* ordered Hf0.5Zr0.5O2 [#2], Cu substitutional on Hf (CuHf), ordered alloy: r2SCAN Bader charge of the Cu atom (defect charge +3) 1.36 e, Bader charge of the Cu atom (defect charge +1) 1.34 e, Bader charge of the Cu atom (defect charge -2) 1.21 e, Bader charge of the Cu atom (defect charge -3) 0.79 e
* rutile TiO2 supercell (8 formula units) containing 1 oxygen vacancy and 1 Mg substituting for Ti, (110) film with in-plane lattice fixed to SnO2, most favorable arrangement found, P1 symmetry, a ≤ b in the ideal rutile frame: LDA (remark: the same calculation in r2SCAN+rVV10 missed its lab check; for one orientation of the dopants; the cell is polar, so this may be a frozen ferroelectric's response; r2SCAN+rVV10 missed a lab check of how strain shifts anatase's soft mode; undoped rutile TiO2 comes out much too soft) soft-mode frequency along a 149 cm-1, soft-mode frequency along b 271 cm-1, soft-mode frequency along c 65 cm-1, soft-mode share of the ionic permittivity along a 0.11, soft-mode share of the ionic permittivity along b 0.11, soft-mode share of the ionic permittivity along c 0.31
* AlN [#186], N recoil, wurtzite lattice, 4 Al nearest neighbours, simulation cell of 192 atoms at 0 K, initial velocity at roughly 3° to [11-20] and 38° to the direction towards a bonded neighbour, along a line passing 0.2 Å from the N atom 3.1 Å in front: r2SCAN molecular dynamics (remark: not checked against measurements) energy stored in the relaxed damage (after a recoil of 20.6 eV) 9.28 eV
* gaseous dimanganese decacarbonyl (Mn2(CO)10), C atom (bonded to O and Mn; one of 10 alike), isolated gas-phase molecule: r2SCAN ΔSCF on r2SCAN+rVV10 geometries (remark: its lab check passed, but lacked some of these elements) core-level C 1s binding energy (from the vacuum level, calibrated to one measured line) 293.58 eV, core-level C 1s binding-energy shift (relative to C bonded to 4 H in gaseous CH4) 2.74 eV, initial-state part of the C 1s shift (relative to C bonded to 4 H in gaseous CH4) 4.46 eV, final-state (screening) part of the C 1s shift (relative to C bonded to 4 H in gaseous CH4) -1.72 eV
* cation-deficient wurtzite AlN with 6.25% of cation sites vacant to compensate Si on 18.8% of cation sites, 0 GPa, Al36Si9N48 quasirandom supercell, single configuration: LDA (remark: the same calculation in HSE06 missed its lab check) theoretical band gap (counting any defect levels) 3.40 eV
* rutile TiO2–SiO2 with (110) superlattice ordering, 2 and 1 cation planes in turn, stress-free, space group Cmmm, the ideal rutile cell's axes a ≤ b, single domain at 0 K and fixed strain: LDA (remark: the same calculation in r2SCAN+rVV10 missed its lab check; functionals give different space groups; undoped rutile TiO2 comes out much too soft) lowest principal static permittivity 33.2, middle principal static permittivity 59.8, highest principal static permittivity 205
* W(110) without adsorbates, one impact of a neutral 15 eV Ar atom, incident along the normal, on a line that passes 0.87 Å from W at the top and 0.84 Å from W 2.1 Å below the top, slab at 0 K: r2SCAN molecular dynamics (remark: one trajectory, not a mean) kinetic energy of the atoms that stay (at the run's end, after 270 fs) 2.18 eV, gain in potential energy (at the run's end, after 270 fs) 2.63 eV, energy carried off by the damping that stands for the surrounding solid (at the run's end, after 270 fs) 0.88 eV
* solution-phase reaction H2O2 + GeH(GeH3)3 → H2O + Ge(OH)(GeH3)3 (solvent: water), 1 M undissociated species in pure water, implicit solvent only: ωB97M-V/SMD//B3LYP-D4 (remark: checked against only a few measurements) Gibbs energy of reaction at 25 °C -348.3 kJ/mol, electronic energy of reaction -363.6 kJ/mol
* the gas-phase ligand exchange Pt(acac)2 + BH3 → PtH(acac) + BH2OC(CH3)(CHC(CH3)(O)), acac: acetylacetonate: transition-state theory with Eckart tunneling on PW6B95-D3(BJ)//ωB97X-D3(BJ) (remark: not checked against measurements; the pair may be trapped as a complex) log10 of the rate constant in cm³ molecule⁻¹ s⁻¹ (100 °C, high-pressure limit) -17.0, log10 of the rate constant in cm³ molecule⁻¹ s⁻¹ (200 °C, high-pressure limit) -16.2, log10 of the rate constant in cm³ molecule⁻¹ s⁻¹ (300 °C, high-pressure limit) -15.7, log10 of the rate constant in cm³ molecule⁻¹ s⁻¹ (400 °C, high-pressure limit) -15.3
* gas-phase reaction In(NMe2) → InH + MeN=CH2: r2SCAN-D4//PBE0-D3(BJ) (remark: not checked against measurements; the saddle lies below the separated products) activation enthalpy at 298 K (one step) 122.9 kJ/mol
* gas-phase reaction HfI4 + Si(OH)2(OSiH3)2 → Hf(OSi(OH)(OSiH3)2)I3 + HI, second reactant: a molecular model of a geminal silanol; surface modeled: silica: PBE0-D3(BJ)//ωB97X-D3(BJ) (remark: not checked against measurements; another of the model's groups binds in the highest saddle, which may lie too low) activation enthalpy at 298 K (from separated reactants, singlet path) -22.3 kJ/mol
* Al(CH3)3Cl* + TaCl4* → Al(CH3)2Cl* + Ta(CH3)Cl4* on Al3Ta(110) (Al termination): optB88-vdW//rev-vdW-DF2 (remark: this method puts whole depositions too far uphill; the program warned about an electronic state) reaction energy (each species adsorbed separately) 0.31 eV